* SrIrSi2 [Cmcm]: r2SCAN formation energy from the elements -0.74 eV atom⁻¹
* SrMgPd5P2 [P4/mmm]: r2SCAN zz component of the Sr electric-field-gradient tensor in its principal axis system -2.84 ×10²¹ V/m², Sr quadrupolar asymmetry parameter η_Q 0.00, modulus of the strontium nuclear quadrupole coupling e²Qq/h 20.9 MHz, highest zero-field quadrupole resonance frequency of the Sr nuclei 3.49 MHz, zz component of the Mg electric-field-gradient tensor in its principal axis system 0.14 ×10²¹ V/m², Mg quadrupolar asymmetry parameter η_Q 0.00